Computed values

The reaction Ge2H6(g) → GeH3* + GeH3* (dissociative adsorption) at the two atoms of one dimer (bare Si and bare Si) on 2×1-reconstructed Si(001), otherwise Cl-terminated (in-plane supercell area 2.36 nm²) was studied in transition-state theory on rev-vdW-DF2//r²SCAN+rVV10 (remark: r2SCAN+rVV10 missed its lab check on barriers; a lower path may exist), where its log10 of the surface reaction rate constant in s⁻¹, starting from the adsorbed state, at 800 °C equals 8.7 and its log10 of the surface reaction rate constant in s⁻¹, starting from the adsorbed state, at 1000 °C equals 9.4.

Within transition-state theory on ωB97M-V//r²SCAN+rVV10, the reaction Si2H6(g) → Si2H5* + H* (dissociative adsorption; Si2H5 goes to the Ge atom and H to the Si atom) at the two atoms of one dimer (bare Si and bare Ge) on 2×1-reconstructed Si(001), otherwise H-terminated (in-plane supercell area 2.36 nm²) (remark: r2SCAN+rVV10 missed its lab check on barriers) is found to have a log10 of the surface reaction rate constant in s⁻¹, starting from the adsorbed state, at 800 °C of 10.5 and a log10 of the surface reaction rate constant in s⁻¹, starting from the adsorbed state, at 1000 °C of 10.8.

Within transition-state theory on ωB97M-V//r²SCAN+rVV10, the reaction O-H* + O-Hf(NEtMe)3* → (O)2Hf(NEtMe)2* + HNEtMe (later ligand exchange; following O-H* + Hf(NEtMe)4 → O-Hf(NEtMe)3* + HNEtMe; the grafted Hf is bonded to one O of the surface) on amorphous SiO2 with 4.1×10¹⁴ OH/cm² (in-plane supercell area 1.45 nm²) (remark: r2SCAN+rVV10 missed its lab check on barriers; may be largely strain; one patch of a glass that a learned potential made) is found to have a log10 of the rate coefficient for crossing the barrier, in s⁻¹, at 100 °C of 11.0, a log10 of the rate coefficient for crossing the barrier, in s⁻¹, at 200 °C of 11.5, a log10 of the rate coefficient for crossing the barrier, in s⁻¹, at 300 °C of 11.8 and a log10 of the rate coefficient for crossing the barrier, in s⁻¹, at 400 °C of 12.1.

Within transition-state theory on ωB97M-V//r²SCAN+rVV10, the reaction N-AlCl2* + NH3 → N-AlCl(NH2)* + HCl (co-reactant's ligand exchange; following N-H* + AlCl3 → N-AlCl2* + HCl; the grafted Al is bonded to one N and two NH2 of the surface) on β-Si3N4(0001) with mixed NH2 (6.0 per nm²) and NH (6.0 per nm²) termination (in-plane supercell area 1.50 nm²) (remark: r2SCAN+rVV10 missed its lab check on barriers; the products lie above the transition state) is found to have a log10(k/s⁻¹) from an intermediate at 300 °C of 5.7 and a log10(k/s⁻¹) from an intermediate at 400 °C of 6.8.

Within transition-state theory on rev-vdW-DF2//r²SCAN+rVV10, the reaction SiH3* → SiH2* + H* (decomposition of an adsorbed fragment; the group's H moves to a surface Si atom that is three or more bonds from its site, and its Si atom bonds to a surface Si atom that is two bonds from its site) at the two atoms of one dimer (Si-SiH3 and Si-H) on otherwise adsorbate-free Si(001) 2×1 surface with one C atom in the subsurface directly under the adsorption site (in-plane supercell area 2.36 nm²) (remark: r2SCAN+rVV10 missed its lab check on barriers; a state with two lone dangling bonds may have a lower, spin-polarized form; the path was followed in a higher electronic state) is found to have a log10 of the rate coefficient for crossing the barrier, in s⁻¹, at 400 °C of 5.8, a log10 of the rate coefficient for crossing the barrier, in s⁻¹, at 600 °C of 7.2, a log10 of the rate coefficient for crossing the barrier, in s⁻¹, at 800 °C of 8.1 and a log10 of the rate coefficient for crossing the barrier, in s⁻¹, at 1000 °C of 8.7.

Within transition-state theory on r²SCAN+rVV10, the reaction AsH3(g) → AsH2* + H* (dissociative adsorption) at the two atoms of one dimer (bare Si and bare Si) on clean Si(001)-2×1, with one P atom in the nearest like top site that isn't bonded to the site (2.36 nm² cell) (remark: this method missed its lab check on barriers; the adsorbed state is at another site) is found to have a log10 of the surface reaction rate constant in s⁻¹, starting from the adsorbed state, at 400 °C of 8.2, a log10 of the surface reaction rate constant in s⁻¹, starting from the adsorbed state, at 600 °C of 9.2, a log10 of the surface reaction rate constant in s⁻¹, starting from the adsorbed state, at 800 °C of 9.9 and a log10 of the surface reaction rate constant in s⁻¹, starting from the adsorbed state, at 1000 °C of 10.3.

The ligand transfer F* + AlCl(CH3)2 → Cl* + AlF(CH3)2, which hands Cl to a top Al atom (originally bonded to 2 O and 2 F) on amorphous-phase Al2O3, θ(F) = 7.2 nm⁻² (1.11 nm² slab cell) was studied in transition-state theory on ωB97M-V//r²SCAN+rVV10 (remark: r2SCAN+rVV10 missed its lab check on barriers; a higher saddle may lie on the way; one patch of a glass that a learned potential made; the products lie above the transition state; the surface is metastable, as it has a lower form), where its log10 of the surface reaction rate constant in s⁻¹ at 150 °C, from the adsorbed state equals 3.6, its log10 of the surface reaction rate constant in s⁻¹ at 250 °C, from the adsorbed state equals 5.4 and its log10 of the surface reaction rate constant in s⁻¹ at 350 °C, from the adsorbed state equals 6.6.

Within transition-state theory on RPBE//r²SCAN+rVV10, the reaction CH3* + H* → CH4(g) (recombinative desorption) at two neighbouring top atoms (Ge-CH3 and Ge-H) on Ge(111) with H termination away from the reaction site (in-plane supercell area 1.25 nm²) (remark: r2SCAN+rVV10 missed its lab check on barriers) is found to have a log10 of the rate coefficient for crossing the barrier, in s⁻¹, at 300 °C of -6.9, a log10 of the rate coefficient for crossing the barrier, in s⁻¹, at 400 °C of -3.9 and a log10 of the rate coefficient for crossing the barrier, in s⁻¹, at 500 °C of -1.7.